First-principles data

NiAl (Pm-3m), free-standing 0.72 nm thick (100) film, 5 atomic layers, both faces Al-terminated, with 6.1 N atoms/nm² adsorbed in an ordered layer on the top face, 300 K, current along [011] / RPBE on rescaled r2SCAN geometries (remark: not checked against measurements) / ballistic conductance per unit width for a Fermi level shift of -0.2 eV 7.90 G₀/nm / ballistic conductance per unit width for a Fermi level shift of -0.1 eV 7.42 G₀/nm / ballistic conductance per unit width for a Fermi level shift of +0.1 eV 7.83 G₀/nm / ballistic conductance per unit width for a Fermi level shift of +0.2 eV 7.54 G₀/nm
Ir (Fm-3m), free-standing 3.08 nm thick (100) film, 16 atomic layers, 300 K, current along [011] / PBEsol on rescaled r2SCAN geometries (remark: not checked against measurements) / ballistic conductance per unit width for a Fermi level shift of -0.2 eV 64.6 G₀/nm / ballistic conductance per unit width for a Fermi level shift of -0.1 eV 65.9 G₀/nm / ballistic conductance per unit width for a Fermi level shift of +0.1 eV 69.3 G₀/nm / ballistic conductance per unit width for a Fermi level shift of +0.2 eV 68.2 G₀/nm
tungsten silicide (I4/mmm), freestanding 0.78 nm thick membrane with (001) surface orientation, made, slab of 6 atomic planes cleaved to leave Si 1.29 Å above the underlying W plane on each face, conduction along [010] at 300 K / PBEsol on rescaled r2SCAN geometries (remark: not checked against measurements) / G_ball/W 7.10 G₀/nm / area-normalized ballistic conductance 0.706 ×10¹⁵ S/m² / ballistic G/A as a fraction of the bulk value 5.20 / σ/σ_bulk in the constant relaxation time approximation with τ = τ_bulk 3.01
niobium monoarsenide (I41md), freestanding 0.69 nm thick membrane with (100) surface orientation, made, slab of 4 atomic layers, ordered H adlayer (2.4 atoms/nm²) on the top surface, 300 K, transport along [010] / PBEsol + non-self-consistent spin-orbit coupling on rescaled r2SCAN geometries (remark: not checked against measurements; a slightly lower magnetic state may exist) / ballistic conductance per unit width for a Fermi level shift of -0.2 eV 3.08 G₀/nm / ballistic conductance per unit width for a Fermi level shift of -0.1 eV 3.12 G₀/nm / ballistic conductance per unit width for a Fermi level shift of +0.1 eV 3.42 G₀/nm / ballistic conductance per unit width for a Fermi level shift of +0.2 eV 2.53 G₀/nm
CoSi2 (Fm-3m), free-standing 2.97 nm thick (111) film, 29 atomic layers, both faces Si-terminated and cut 1.53 Å above the next Si layer, 300 K, current along [10-1] / RPBE on rescaled r2SCAN geometries (remark: not checked against measurements) / ballistic conductance per unit width for a Fermi level shift of -0.2 eV 31.3 G₀/nm / ballistic conductance per unit width for a Fermi level shift of -0.1 eV 29.0 G₀/nm / ballistic conductance per unit width for a Fermi level shift of +0.1 eV 26.5 G₀/nm / ballistic conductance per unit width for a Fermi level shift of +0.2 eV 24.6 G₀/nm
Rh (Fm-3m), free-standing 0.66 nm thick (111) film, 3 atomic layers, 300 K, current along [10-1] / RPBE on rescaled r2SCAN geometries (remark: not checked against measurements) / G_ball/W 17.5 G₀/nm / area-normalized ballistic conductance 2.03 ×10¹⁵ S/m² / ballistic G/A as a fraction of the bulk value 0.899 / σ/σ_bulk in the constant relaxation time approximation with τ = τ_bulk 0.676
Mo3Al (Pm-3n), freestanding 0.75 nm thick membrane with (111) surface orientation, made, 11-atomic-layer slab, Al termination on both surfaces, 300 K, current ∥ [1-21] / r²SCAN (remark: not checked against measurements; very sensitive to the Fermi level) / ballistic conductance per unit width for a Fermi level shift of -0.2 eV 2.62 G₀/nm / ballistic conductance per unit width for a Fermi level shift of -0.1 eV 2.36 G₀/nm / ballistic conductance per unit width for a Fermi level shift of +0.1 eV 2.98 G₀/nm / ballistic conductance per unit width for a Fermi level shift of +0.2 eV 2.74 G₀/nm
IrAl (Pm-3m), free-standing 2.33 nm thick (110) film, 11 atomic layers, 300 K, current along [1-10] / PBEsol on rescaled r2SCAN geometries (remark: not checked against measurements) / ballistic conductance per unit width for a Fermi level shift of -0.2 eV 9.00 G₀/nm / ballistic conductance per unit width for a Fermi level shift of -0.1 eV 8.23 G₀/nm / ballistic conductance per unit width for a Fermi level shift of +0.1 eV 8.00 G₀/nm / ballistic conductance per unit width for a Fermi level shift of +0.2 eV 9.20 G₀/nm
platinum (Fm-3m), freestanding 4.07 nm thick membrane with (111) surface orientation, made, number of atomic layers: 18, T: 300 K, transport axis: [1-21] / RPBE on rescaled PBEsol geometries (remark: not checked against measurements) / G_ball/W 90.9 G₀/nm / area-normalized ballistic conductance 1.70 ×10¹⁵ S/m² / ballistic G/A as a fraction of the bulk value 0.831 / σ/σ_bulk in the constant relaxation time approximation with τ = τ_bulk 0.714
nickel monosilicide (Pnma), freestanding 3 nm thick membrane with (010) surface orientation, made, number of atomic layers: 18, T: 300 K, transport axis: [100] / PBEsol on rescaled r2SCAN geometries (remark: not checked against measurements) / ballistic conductance per unit width for a Fermi level shift of -0.2 eV 21.0 G₀/nm / ballistic conductance per unit width for a Fermi level shift of -0.1 eV 21.3 G₀/nm / ballistic conductance per unit width for a Fermi level shift of +0.1 eV 24.0 G₀/nm / ballistic conductance per unit width for a Fermi level shift of +0.2 eV 25.0 G₀/nm
tungsten monocarbide (P-6m2), freestanding 1.77 nm thick membrane with (10-10) surface orientation, made, 14 atomic layers thick, inequivalent surfaces, C termination on top, current in the [0001] direction at 300 K / RPBE on rescaled r2SCAN geometries (remark: not checked against measurements; functionals differ widely on its moments) / G_ball/W 11.4 G₀/nm / area-normalized ballistic conductance 0.497 ×10¹⁵ S/m² / ballistic G/A as a fraction of the bulk value 2.17 / σ/σ_bulk in the constant relaxation time approximation with τ = τ_bulk 1.67 / ballistic conductance fraction max(G↑, G↓)/(G↑ + G↓) 50 %
molybdenum monophosphide (P-6m2), freestanding 1.11 nm thick membrane with (0001) surface orientation, made, 7-atomic-layer slab, P termination on both surfaces, 300 K, current ∥ [1-100] / PBEsol + non-self-consistent spin-orbit coupling on rescaled r2SCAN geometries (remark: not checked against measurements; very sensitive to the Fermi level) / ballistic conductance per unit width for a Fermi level shift of -0.2 eV 8.26 G₀/nm / ballistic conductance per unit width for a Fermi level shift of -0.1 eV 4.69 G₀/nm / ballistic conductance per unit width for a Fermi level shift of +0.1 eV 6.10 G₀/nm / ballistic conductance per unit width for a Fermi level shift of +0.2 eV 8.57 G₀/nm
copper dialuminide (I4/mcm), freestanding 1.1 nm thick membrane with (100) surface orientation, made, [010] transport at 300 K, 11-atomic-layer slab with two Al-terminated surfaces, each cleaved 1.09 Å above the underlying Al layer / RPBE on rescaled r2SCAN geometries (remark: not checked against measurements) / ballistic conductance per unit width for a Fermi level shift of -0.2 eV 12.2 G₀/nm / ballistic conductance per unit width for a Fermi level shift of -0.1 eV 12.4 G₀/nm / ballistic conductance per unit width for a Fermi level shift of +0.1 eV 12.8 G₀/nm / ballistic conductance per unit width for a Fermi level shift of +0.2 eV 13.2 G₀/nm
PtAl (P213), free-standing 0.84 nm thick (111) film, 12 atomic layers, unlike faces with the top one Pt-terminated and cut 0.87 Å above the next Al layer, 300 K, current along [1-21] / RPBE on rescaled r2SCAN geometries (remark: not checked against measurements) / ballistic conductance per unit width for a Fermi level shift of -0.2 eV 3.80 G₀/nm / ballistic conductance per unit width for a Fermi level shift of -0.1 eV 3.43 G₀/nm / ballistic conductance per unit width for a Fermi level shift of +0.1 eV 2.10 G₀/nm / ballistic conductance per unit width for a Fermi level shift of +0.2 eV 2.49 G₀/nm
columbium (Im-3m), freestanding 1.88 nm thick membrane with (110) surface orientation, made, number of atomic layers: 8, T: 300 K, transport axis: [001] / RPBE on rescaled r2SCAN geometries (remark: not checked against measurements) / G_ball/W 40.2 G₀/nm / area-normalized ballistic conductance 1.65 ×10¹⁵ S/m² / ballistic G/A as a fraction of the bulk value 0.870 / σ/σ_bulk in the constant relaxation time approximation with τ = τ_bulk 0.796
elemental ruthenium (P63/mmc), freestanding 0.21 nm thick membrane with (0001) surface orientation, made, 1 ML, T = 300 K, I ∥ [11-20] / RPBE on rescaled r2SCAN geometries (remark: not checked against measurements) / G_ball/W 9.00 G₀/nm / area-normalized ballistic conductance 3.24 ×10¹⁵ S/m² / ballistic G/A as a fraction of the bulk value 2.26 / σ/σ_bulk in the constant relaxation time approximation with τ = τ_bulk 2.71 / majority-spin fraction of the ballistic conductance 39 %
Au (Fm-3m), free-standing 1.75 nm thick (110) film, 12 atomic layers, 300 K, current along [1-10] / PBEsol + non-self-consistent spin-orbit coupling on rescaled r2SCAN geometries (remark: not checked against measurements) / ballistic conductance per unit width for a Fermi level shift of -0.2 eV 20.0 G₀/nm / ballistic conductance per unit width for a Fermi level shift of -0.1 eV 21.0 G₀/nm / ballistic conductance per unit width for a Fermi level shift of +0.1 eV 21.2 G₀/nm / ballistic conductance per unit width for a Fermi level shift of +0.2 eV 20.9 G₀/nm
metallic silver (Fm-3m), freestanding 1.19 nm thick membrane with (111) surface orientation, made, number of atomic layers: 5, T: 300 K, transport axis: [10-1] / PBEsol + non-self-consistent spin-orbit coupling on rescaled r2SCAN geometries (remark: not checked against measurements) / G_ball/W 14.0 G₀/nm / area-normalized ballistic conductance 0.926 ×10¹⁵ S/m² / ballistic G/A as a fraction of the bulk value 1.00 / σ/σ_bulk in the constant relaxation time approximation with τ = τ_bulk 0.954
RuAl (Pm-3m), free-standing 0.63 nm thick (110) film, 3 atomic layers, with 7.9 O atoms/nm² adsorbed in an ordered layer on the top face, 300 K, current along [001] / RPBE on rescaled r2SCAN geometries (remark: not checked against measurements; functionals differ widely on its moments) / G_ball/W 9.86 G₀/nm / area-normalized ballistic conductance 1.19 ×10¹⁵ S/m² / ballistic G/A as a fraction of the bulk value 0.961 / σ/σ_bulk in the constant relaxation time approximation with τ = τ_bulk 0.653 / ballistic conductance normalized to the clean-film value in the same crystallographic direction 1.18
ZrN (Fm-3m), free-standing 1.19 nm thick (111) film, 9 atomic layers, both faces Zr-terminated, 300 K, current along [1-21] / r²SCAN (remark: not checked against measurements; magnetic here, unlike the bulk, perhaps spuriously) / ballistic conductance per unit width for a Fermi level shift of -0.2 eV 9.71 G₀/nm / ballistic conductance per unit width for a Fermi level shift of -0.1 eV 9.09 G₀/nm / ballistic conductance per unit width for a Fermi level shift of +0.1 eV 8.28 G₀/nm / ballistic conductance per unit width for a Fermi level shift of +0.2 eV 9.13 G₀/nm
molybdenum (Im-3m), freestanding 0.45 nm thick membrane with (110) surface orientation, made, number of atomic layers: 2, T: 300 K, transport axis: [1-1-1] / r²SCAN (remark: not checked against measurements) / ballistic conductance per unit width for a Fermi level shift of -0.2 eV 9.99 G₀/nm / ballistic conductance per unit width for a Fermi level shift of -0.1 eV 10.0 G₀/nm / ballistic conductance per unit width for a Fermi level shift of +0.1 eV 10.1 G₀/nm / ballistic conductance per unit width for a Fermi level shift of +0.2 eV 10.4 G₀/nm
titanium(III) nitride (Fm-3m), freestanding 1.91 nm thick membrane with (100) surface orientation, made, number of atomic layers: 9, T: 300 K, transport axis: [001] / r²SCAN (remark: not checked against measurements) / ballistic conductance per unit width for a Fermi level shift of -0.2 eV 25.0 G₀/nm / ballistic conductance per unit width for a Fermi level shift of -0.1 eV 26.6 G₀/nm / ballistic conductance per unit width for a Fermi level shift of +0.1 eV 27.5 G₀/nm / ballistic conductance per unit width for a Fermi level shift of +0.2 eV 28.6 G₀/nm
Al (Fm-3m), free-standing 3.91 nm thick (111) film, 17 atomic layers, 300 K, current along [1-21] / r²SCAN (remark: not checked against measurements) / G_ball/W 59.5 G₀/nm / area-normalized ballistic conductance 1.18 ×10¹⁵ S/m² / ballistic G/A as a fraction of the bulk value 0.827 / σ/σ_bulk in the constant relaxation time approximation with τ = τ_bulk 0.691
scandium trialuminide (Pm-3m), freestanding 1.02 nm thick membrane with (100) surface orientation, made, 5 atomic layers, Al-terminated on both sides, ordered H adlayer of 6 atoms/nm² on the top surface, T = 300 K, transport along [010] / r²SCAN (remark: not checked against measurements) / ballistic conductance per unit width for a Fermi level shift of -0.2 eV 6.32 G₀/nm / ballistic conductance per unit width for a Fermi level shift of -0.1 eV 7.45 G₀/nm / ballistic conductance per unit width for a Fermi level shift of +0.1 eV 7.58 G₀/nm / ballistic conductance per unit width for a Fermi level shift of +0.2 eV 7.38 G₀/nm